First-principles data

C8H4Cr2Te8P2 (space group Cmce, #64) was studied in mBEEF, where its hole effective mass mh* harmonically averaged over directions equals 2.144 m₀. C3S8 (space group P-1, #2) (external pressure of 2 GPa) was studied in r²SCAN+D3(BJ), where its wavenumber of the lowest-lying optical phonon at the Brillouin zone centre (negative if imaginary) equals 50.22 cm-1.